Calculated properties

Ba-Pd-Zn-Sn compound Ba2Pd4Zn3Sn [P-4m2, #115] by r2SCAN meta-GGA => per-atom electron population of the occupied Sn(5s) states 1.6, centre of gravity of the occupied Sn 5s states with respect to the Fermi energy -7.33 eV, per-atom electron population of the occupied Sn(5p) states 3.1, centre of gravity of the occupied Sn 5p states with respect to the Fermi energy -2.82 eV
La-Rh-Pd-Al compound La2RhPd3Al4 [P-4m2, #115] by r2SCAN meta-GGA => second-order elastic constant C11 137 GPa, second-order elastic constant C12 78.8 GPa, second-order elastic constant C13 96.2 GPa, second-order elastic constant C33 134 GPa, second-order elastic constant C44 38.3 GPa, second-order elastic constant C66 6.0 GPa